Simulation summary

PBEsol predicts that In2GaAl2BAs6 in Cm has an energy of mixing ΔE_mix (reference states: Ga3Al2BAs6 and In3Al2BAs6, both in space group Cm) of -12.79 meV/atom.
PBEsol gives monoclinic Al2Ga2InBAs6 in Cm an energy of mixing ΔE_mix (reference states: Ga3Al2BAs6 and In3Al2BAs6, both in space group Cm) of 3.616 meV/atom.